Simulation summary

MgO [Fm-3m], Ni migration by the interstitial mechanism, path: the lowest for long-range travel, charge +2 by r2SCAN (remark: a rival form or path lies close; the supercell may bias an open shell's anisotropy; not checked against measurements) → migration barrier at a hydrostatic volumetric strain of -1.5% 0.336 eV, migration barrier at a hydrostatic volumetric strain of +1.5% 0.323 eV, activation energy for migration in the most favorable orientation, (001) biaxial strain of -2% 0.259 eV, lowest migration barrier over all orientations with uniaxial stress along [110] giving -1% strain 0.292 eV, lowest migration barrier over all orientations with uniaxial stress along [110] giving +1% strain 0.224 eV
alpha-quartz germanium oxide [P3₁21], Pdᵢ migration, path: the lowest for long-range travel along one line, charge +2 by r2SCAN (remark: a rival form or path lies close; not checked against measurements) → migration barrier at a hydrostatic volumetric strain of -1.5% 0.927 eV, migration barrier at a hydrostatic volumetric strain of +1.5% 0.864 eV, activation energy for migration under -2% biaxial strain in the (001) plane 0.925 eV, activation energy for migration under +2% biaxial strain in the (001) plane 0.885 eV, lowest migration barrier over all orientations with uniaxial stress along [100] giving -1% strain 0.932 eV, lowest migration barrier over all orientations with uniaxial stress along [100] giving +1% strain 0.904 eV
rhombohedral LaAlO3 [R-3c], F migration by the vacancy mechanism, path: the lowest for long-range travel, on O's site, paired with a vacancy of O, charge +1 by r2SCAN (remark: rough, as the host's stress is far from linear; a rival form or path lies close; the pair may not be bound; an unconfirmed saddle; not checked against measurements) → migration barrier at a hydrostatic volumetric strain of -1.5% 3.033 eV, migration barrier at a hydrostatic volumetric strain of +1.5% 2.777 eV, activation energy for migration under +2% biaxial strain in the (001) plane 2.736 eV
wurtzite beryllia [P6₃mc], diffusion of oxygen-site carbon via oxygen vacancies, path: the lowest for long-range travel within one plane, charge -2 by r2SCAN (remark: a rival form or path lies close; not checked against measurements) → migration barrier at a hydrostatic volumetric strain of -1.5% 5.419 eV, migration barrier at a hydrostatic volumetric strain of +1.5% 5.156 eV, activation energy for migration under -2% biaxial strain in the (001) plane 5.585 eV, lowest migration barrier over all orientations with uniaxial stress along [100] giving -1% strain 5.299 eV, lowest migration barrier over all orientations with uniaxial stress along [100] giving +1% strain 5.149 eV
sinoite (disilicon dinitride oxide), Znᵢ migration, path: the lowest for long-range travel along one line, charge +2 by r2SCAN (remark: not checked against measurements) → migration barrier at a hydrostatic volumetric strain of -1.5% 0.806 eV, migration barrier at a hydrostatic volumetric strain of +1.5% 0.496 eV, activation energy for migration under -2% biaxial strain in the (001) plane 1.015 eV, activation energy for migration under +2% biaxial strain in the (001) plane 0.356 eV, migration barrier E_m, uniaxially stressed along [100] to -1% strain 0.633 eV, migration barrier E_m, uniaxially stressed along [100] to +1% strain 0.660 eV
calcium difluoride [Fm-3m], Znᵢ migration, path: the lowest for long-range travel, charge +2 by r2SCAN (remark: a rival form or path lies close; not checked against measurements) → migration barrier at a hydrostatic volumetric strain of -1.5% 2.177 eV, migration barrier at a hydrostatic volumetric strain of +1.5% 1.978 eV, activation energy for migration in the most favorable orientation, (001) biaxial strain of -2% 2.199 eV, activation energy for migration in the most favorable orientation, (001) biaxial strain of +2% 1.832 eV, lowest migration barrier over all orientations with uniaxial stress along [110] giving -1% strain 2.062 eV, lowest migration barrier over all orientations with uniaxial stress along [110] giving +1% strain 2.022 eV